1. Y2ZrAs3 (I4/mmm): HISS elastic constant C33 240.6 GPa, elastic constant C44 52.02 GPa, Poisson's ratio (Hill average) 0.220, longitudinal speed of sound in a polycrystal 5.623 km/s, transverse speed of sound in a polycrystal 3.370 km/s, elastic Debye temperature 392.0 K
2. CaYAg2Ge2 (P-3m1): DFT-HSE06 elastic constant C33 71.39 GPa, elastic constant C44 34.76 GPa, Poisson's ratio (Hill average) 0.240, longitudinal speed of sound in a polycrystal 4.310 km/s, transverse speed of sound in a polycrystal 2.522 km/s, elastic Debye temperature 297.1 K